O11 Sr4 Ti4 (space group Pmm2), substitutional N on the O site (N_O) (site 1 of 5), 1 out of 22 | GGA-PBEsol | density of electronic states g(E) within roughly 0.4 eV on either side of the Fermi level: 0.263 states/eV per atom | spin polarisation of the electronic states near the Fermi level: 13.02 % | total spin magnetic moment of the cell: 2.296 μ_B | maximum site-projected spin moment: 0.142 μ_B
As1 S3 Sc1 (space group Pnma) | r2SCAN+D3(BJ) | unit-cell edge length a: 9.519 Å | b lattice parameter: 3.610 Å | length of lattice vector c: 12.83 Å
CuCdHgGaSe4 (space group C2) | r²SCAN | computed band gap Eg: 0.20 eV
Ir8 Nb1 (space group I4/mmm), neutral Ir vacancy defect (Vac_Ir) (next to 10 Ir and 2 Nb), 27-atom host supercell, Nb-rich regime | PET-OMat-S (machine-learned potential) | E_f: 1.84 eV
Nb1 S2 Se2 Sn1 (space group P-3m1), substitutional vanadium on the Sn site, 1 out of 4 | HSEsol (remark: doubtful) | total spin magnetic moment of the cell: 2.8 μ_B
Nb15 Ti1 (space group Pm-3m), neutral Nb vacancy defect (Vac_Nb) (site 4 of 4), 32 atoms per supercell | HSE | density of electronic states g(E) within roughly 0.4 eV on either side of the Fermi level: 1.057 states/eV per atom
HfFePtAl (space group F-43m), neutral Hf vacancy, 32-atom cell | PBEsol+DMFT | largest long-lived d-shell local moment in the paramagnetic state: 2.413 μ_B | maximum short-time (τ = 0) d-shell moment: 2.624 μ_B
C1 Si6 (space group R3m), neutral native Si interstitial (Si_i), 42 atoms per supercell | HISS | density of electronic states g(E) within roughly 0.4 eV on either side of the Fermi level: 0.044 states/eV per atom
Al1 C2 Hf4 Se1 (space group P-6m2) | HISS | computed band gap Eg: 0.00 eV
S8 Ta1 V2 W1 (space group P-6m2), neutral S-on-vanadium antisite (S_V), 36-atom supercell, referenced to the pure elements | r2SCAN+D3(BJ) (remark: doubtful) | E_f: 5.39 eV
Cu2 Mo1 Ni1 (space group P4mm), (110) surface plane, film thickness 3.7 Å | r2SCAN+rVV10 | computed band gap Eg: 0.00 eV
δ-Al3Ni2 | r2SCAN+SOC | density of electronic states g(E) within roughly 0.4 eV on either side of the Fermi level: 0.269 states/eV per atom